We ran rev-vdW-DF2 on Ti_2/m-HfO₂(1̄11) with 2.3 terminal OH/nm² and 2.3 bridging OH/nm² (lowest form found, including any reaction with the surface) (remark: the same calculation in r2SCAN+rVV10 missed its lab check; may include a change of the surface itself; it reacts with the surface, and a lower structure may well be missing) and found that its binding energy per atom against isolated adatoms (positive if bound) is 0.98 eV.